Calculated properties

Experiment gives unstrained AlSb (sphalerite, F-43m) a band gap of 1.58 eV (300 K, indirect). AlSb [F-43m] (+1.5% biaxial strain in the (110) plane, other dimensions held) was studied in DD-PBE0, where its calculated band gap equals 1.57 eV. Within DFT-HSE06, Hg3ZnSe4 [Amm2, No. 38] is found to have a calculated band gap of 0.29 eV. Experimentally, BeS (F-43m) has a band gap of 5.5 eV. Within HSE06+D3, BeS [P4/nmm] is found to have a calculated band gap of 4.35 eV. SnIn2CdO6 [R-3, No. 148] was studied in optB88-vdW, where its calculated band gap equals 0.98 eV. Within HSEsol, Al5AsSb4 [Imm2] (on the lattice of Ga5AsSb4) is found to have a calculated band gap of 1.49 eV. OsSrK2O6 [Fm-3m, No. 225] was studied in DD-RSH-CAM, where its calculated band gap equals 2.82 eV. Within PBEsol+DMFT, Cr2SiMoC4 [P3m1] is found to have a calculated band gap of 0.00 eV. Within DFT-HSE06, ThSiSe [I4/mmm] is found to have a calculated band gap of 0.00 eV. Experiment gives CaF2 (Fm-3m) a band gap of 12.2 eV. fluorite CaF2 was studied in DFT-r2SCAN, where its calculated band gap equals 7.98 eV. V4C2AsSe [P-6m2, No. 187] was studied in DFT-HSE06, where its calculated band gap equals 0.00 eV. InSnCu4 [F-43m] (on the lattice of InNbCu4) was studied in PBEsol+SOC, where its calculated band gap equals 0.00 eV. Within DFT-PBEsol, MgCa4La [P4/mmm, No. 123] is found to have a calculated band gap of 0.00 eV. SnHg4Ge3S4 [P3m1, No. 156] (with the lattice vectors of Hg4SnPb3S4) was studied in DFT-HSE06, where its calculated band gap equals 1.22 eV. Within r²SCAN+rVV10, AlZrC2 [P4/mmm, No. 123] is found to have a calculated band gap of 0.00 eV. Within r²SCAN+rVV10, Hg2Cd4Se4TeS [Cm, No. 8] is found to have a calculated band gap of 0.26 eV. Within DFT-HSE06, ZrHfCoFeMn2Si4 [P2, No. 3] is found to have a calculated band gap of 0.00 eV.